Calculated properties

BY (space group R-3m, no. 166) / DFT-r2SCAN / density of states within about 0.4 eV of the Fermi level: 0.701 states/eV per atom
FSeY (space group Pnma, no. 62), Se-site P (P_Se), 1 in 8 / WC (remark: doubtful: the moment doesn't fit the electron count, so bands are partly filled on this k-mesh) / computed widest gap near the Fermi level: 1.917 eV / computed gap between filled and empty levels: 0.000 eV
GaInP2 (space group R3m, no. 160), neutral P monovacancy (V_P) (site 7 of 8), 48-atom cell / DFT-r2SCAN / mean outward shift of the defect site's first shell of neighbours: -0.111 Å / largest shift of a host atom: 0.699 Å
Co5NiRh (11-20) (space group R3m, no. 160), 6.3 Å film / DFT-r2SCAN / net magnetic moment: 1.60 μB/atom
NbMoAl6 (space group C2/m) / DFT-r2SCAN / shortest distance between two atoms: 2.658 Å
B3Mn (space group C2/m, no. 12) / mTASK / net magnetic moment: 0.45 μB/atom
AuBa2Sr6 (space group Fm-3m, no. 225) / WC (remark: doubtful) / density of states within about 0.2 eV of the Fermi level: 1.260 states/eV per atom
CrAsSe (space group P213), (001) surface, 12.1 Å film / mBEEF / ionization energy: 5.30 eV